First-principles data

Formula & Case & Theory & Result \\
\hline
third transition state for Si–Ge bond cleavage in Si(OH)$_3$-Ge(SiH$_3$)$_3$ (SiGe cluster model) by HF in water & 3 further explicit waters, etchant at 1 mol/L, associative path; at this point: H transfer & B3LYP-D4/C-PCM & Si-Ge distance (bond to the leaving group) 4.525 Å; magnitude of the imaginary frequency 944 cm-1 \\
third transition state in the aqueous cleavage of the Si-Ge bond of Si(GeH3)2(OH)-GeH3 (a cluster model of SiGe) by F⁻ with NH4⁺ & 3 further explicit waters, etchant at 1 mol/L, its parts already together, associative path; at this point: H transfer & B3LYP-D4/C-PCM & Si-Ge distance (bond to the leaving group) 4.150 Å; magnitude of the imaginary frequency 1171 cm-1 \\
aqueous hydrolysis intermediate for Si-Ge bond scission in the SiGe model cluster Si(GeH$_3$)(SiH$_3$)(OH)-GeH$_3$ by H2O & 3 further explicit waters, in pure water, direct path with no adduct; at this point: with the bond broken and a new group on the center & B3LYP-D4/C-PCM & Si-Ge distance (bond to the leaving group) 4.380 Å \\